Computed values

CoCu₄Ta [F-43m]; GGA-PBEsol (remark: without LO-TO splitting); highest phonon wavenumber at q = 0 (without LO–TO splitting) 424 cm-1
Bi₂NiPt [P-3m1]; HSE (remark: without LO-TO splitting); highest phonon wavenumber at q = 0 (without LO–TO splitting) 207 cm-1
Ba₂CuPdSb₂ [P-6m2]; GGA-PBEsol (remark: without LO-TO splitting); highest phonon wavenumber at q = 0 (without LO–TO splitting) 199 cm-1
Al₂C₄MoTi₅ [P3m1]; GGA-PBEsol (remark: without LO-TO splitting); highest phonon wavenumber at q = 0 (without LO–TO splitting) 685 cm-1
CsKLi2ZrSe4 [P2]; r²SCAN (remark: without LO-TO splitting); highest phonon wavenumber at q = 0 (without LO–TO splitting) 406 cm-1
La₂NiRh₃ [R-3m]; HSE (remark: without LO-TO splitting); highest phonon wavenumber at q = 0 (without LO–TO splitting) 250 cm-1
Mg₂NbPd₃ [P4/mmm], (100)-plane biaxial strain: +1%; MACE-MPA-0 (machine-learned potential) (remark: without LO-TO splitting); highest phonon wavenumber at q = 0 (without LO–TO splitting) 263 cm-1
CHfNTi [P-6m2]; GGA-PBEsol (remark: without LO-TO splitting); highest phonon wavenumber at q = 0 (without LO–TO splitting) 694 cm-1
GeTe2 [P-3m1]; LDA (remark: without LO-TO splitting); highest phonon wavenumber at q = 0 (without LO–TO splitting) 167 cm-1
Cu₂Ni₃Y [P6/mmm], (0001)-plane biaxial strain: +1.5%; r²SCAN (remark: without LO-TO splitting); highest phonon wavenumber at q = 0 (without LO–TO splitting) 312 cm-1
K2CdGeCl6 [R3]; GGA-PBEsol (remark: without LO-TO splitting); highest phonon wavenumber at q = 0 (without LO–TO splitting) 263 cm-1
Ti4TaC4 [I4/m]; GFN1-xTB (tight binding) (remark: without LO-TO splitting); highest phonon wavenumber at q = 0 (without LO–TO splitting) 656 cm-1